Simulation summary

Within PET-OMat-S+D3(BJ) (machine-learned potential), Hf$_{4}$TeS$_{3}$H$_{4}$Br$_{4}$ [R3m] is found to have a G$_{H}$ of 20.86 GPa, a polycrystalline Young's modulus (Hill) of 53.84 GPa, a C$_{11}$ of 165.6 GPa, a C$_{12}$ of 42.67 GPa, a C$_{13}$ of 7.99 GPa and a C$_{33}$ of 39.13 GPa.
RbKSc$_{2}$As$_{2}$O (100) [I4mm] (film thickness 4.3 Å) was studied in SevenNet-l3i5 (machine-learned potential), where its γ$_{surf}$ equals 0.5 J/m2.
LaIr$_{2}$GeP (100) [P4/nmm] (film thickness 4.1 Å) was studied in DFT-r2SCAN, where its vacuum work function equals 3.8 eV.
Hf2Ta2TeS3Se4 [Cm] was studied in HSE06+D3(BJ), where its DOS near E$_{F}$ (about ±0.4 eV) equals 0.286 states/eV per atom.
Tl substituting for In (site 3 of 4) in PtIn5 [C2/m] (1 in 20) was studied in DFT-r2SCAN (remark: doubtful), where its DOS near E$_{F}$ (about ±0.4 eV) equals 0.234 states/eV per atom.
Sb substituting for S (site 2 of 4) in Hf3SnS4Se4 [P3m1] (1 in 12) was studied in rev-vdW-DF2 (remark: doubtful), where its M$_{tot}$ per cell equals 0.106 μB and its highest spin moment of any atom equals 0.017 μB.
Within DFT-r2SCAN, the (101) surface of Ti3RhPt2 [P4/mmm] (10.9 Å film) is found to have a vacuum work function of 4.4 eV.
A neutral barium vacancy (next to 4 Cu and 8 Sn) in Ba$_{2}$CuSn$_{3}$ intermetallic [Fmmm] (supercell size: 24 atoms) was studied in DFT (LDA), where its DOS near E$_{F}$ (about ±0.4 eV) equals 0.487 states/eV per atom.